{"compound": "monoclinic CdHg2Te3", "space_group": "Cc", "system": "N_i", "method": "the study of a defect (r2SCAN+rVV10, against HSE06's band edges)", "formation energy of the defect with the Fermi level at mid-gap, under growth conditions that favour it [eV]": 4.52, "energy to form the interstitial from its elemental reservoir at a mid-gap Fermi level [eV]": 3.49}
{"compound": "Al5C3N", "space_group": "P63/mmc", "system": "interstitial Cl", "method": "the study of a defect (r2SCAN, against HSE06's band edges, with one trapped carrier's self-interaction removed)", "formation energy of the defect with the Fermi level at mid-gap, under growth conditions that favour it [eV]": 7.07, "energy to form the interstitial from its elemental reservoir at a mid-gap Fermi level [eV]": 4.82}
{"compound": "monoclinic Mg2Ge2As3P", "space_group": "C2", "system": "H_i", "method": "the study of a defect (r2SCAN, against HSE06's band edges)", "formation energy of the defect with the Fermi level at mid-gap, under growth conditions that favour it [eV]": 1.56}
{"compound": "Ca4GeN4", "space_group": "P21/c", "system": "interstitial Mg", "method": "the study of a defect (r2SCAN, against HSE06's band edges)", "formation energy of the defect with the Fermi level at mid-gap, under growth conditions that favour it [eV]": 2.00, "energy to form the interstitial from its elemental reservoir at a mid-gap Fermi level [eV]": 1.20}
{"compound": "olivine ZnEr2S4", "system": "Ba_Er", "method": "the study of a defect (r2SCAN, against HSE06's band edges)", "formation energy of the defect with the Fermi level at mid-gap, under growth conditions that favour it [eV]": 1.09, "mid-gap defect formation energy minimised over sites and allowed chemical potentials [eV]": 1.09}
{"compound": "monoclinic Ca6Si2O", "space_group": "P21/c", "system": "Be_i", "method": "the study of a defect (r2SCAN, against HSE06's band edges)", "formation energy of the defect with the Fermi level at mid-gap, under growth conditions that favour it [eV]": 1.83, "energy to form the interstitial from its elemental reservoir at a mid-gap Fermi level [eV]": 1.72}
{"compound": "monoclinic Ta3YN6", "space_group": "P21/m", "system": "S_i", "method": "the study of a defect (r2SCAN, against HSE06's band edges)", "formation energy of the defect with the Fermi level at mid-gap, under growth conditions that favour it [eV]": 5.81, "energy to form the interstitial from its elemental reservoir at a mid-gap Fermi level [eV]": 4.58}
{"compound": "triclinic As16S17", "space_group": "P1", "system": "Hf_As", "method": "the study of a defect (r2SCAN+rVV10, against HSE06's band edges)", "formation energy of the defect with the Fermi level at mid-gap, under growth conditions that favour it [eV]": 2.12}
{"compound": "danburite (CaSi2B2O8)", "system": "Li_i", "method": "the study of a defect (r2SCAN, against HSE06's band edges)", "formation energy of the defect with the Fermi level at mid-gap, under growth conditions that favour it [eV]": 0.43, "energy to form the interstitial from its elemental reservoir at a mid-gap Fermi level [eV]": -1.03}
{"compound": "monoclinic TiSi2O6", "space_group": "C2/c", "system": "Ga_Ti", "method": "the study of a defect (r2SCAN, against HSE06's band edges, with one trapped carrier's self-interaction removed)", "formation energy of the defect with the Fermi level at mid-gap, under growth conditions that favour it [eV]": 0.88, "mid-gap defect formation energy minimised over sites and allowed chemical potentials [eV]": 0.88}
{"compound": "BiSbTe3", "space_group": "R3m", "system": "interstitial C", "method": "the study of a defect (r2SCAN+rVV10, against HSE06's band edges)", "formation energy of the defect with the Fermi level at mid-gap, under growth conditions that favour it [eV]": 4.27, "energy to form the interstitial from its elemental reservoir at a mid-gap Fermi level [eV]": 4.27}
{"compound": "monoclinic HgAg2GeSeS3", "space_group": "Cm", "system": "Cd_Ag", "method": "the study of a defect (r2SCAN, against HSE06's band edges)", "formation energy of the defect with the Fermi level at mid-gap, under growth conditions that favour it [eV]": 0.03}
{"compound": "zincite (zinc oxide)", "system": "Li_i", "method": "the study of a defect (r2SCAN, against HSE06's band edges)", "formation energy of the defect with the Fermi level at mid-gap, under growth conditions that favour it [eV]": -0.25, "energy to form the interstitial from its elemental reservoir at a mid-gap Fermi level [eV]": -1.64}
{"compound": "MgAs2", "space_group": "I4122", "system": "Cu on As's site", "method": "the study of a defect (r2SCAN, against HSE06's band edges)", "formation energy of the defect with the Fermi level at mid-gap, under growth conditions that favour it [eV]": 1.68}
{"compound": "monoclinic SnHgCu2Se3S", "space_group": "Cm", "system": "Be_i", "method": "the study of a defect (r2SCAN, against HSE06's band edges)", "formation energy of the defect with the Fermi level at mid-gap, under growth conditions that favour it [eV]": 2.10, "energy to form the interstitial from its elemental reservoir at a mid-gap Fermi level [eV]": 0.36}
{"compound": "WMoO6", "space_group": "Amm2", "system": "Ti on W's site", "method": "the study of a defect (r2SCAN, against HSE06's band edges)", "formation energy of the defect with the Fermi level at mid-gap, under growth conditions that favour it [eV]": 2.35}